DFT results

Task: estimate the r2SCAN+rVV10 result for the Sc2O3(110)–Cu(111) interface.
Answer: interface distance d_int 2.03 angstrom

Task: estimate the r2SCAN+rVV10 result for the SrF2(110)–Sn(100) interface.
Answer: interface distance d_int 2.50 angstrom

Q: What does r2SCAN+rVV10 give for the HfSiO4(100)–Cu(111) interface?
A: The interface distance d_int is 1.92 angstrom.

Task: estimate the r2SCAN+rVV10 result for the CaWO4(112)–Rh(001) interface.
Answer: interface distance d_int 1.40 angstrom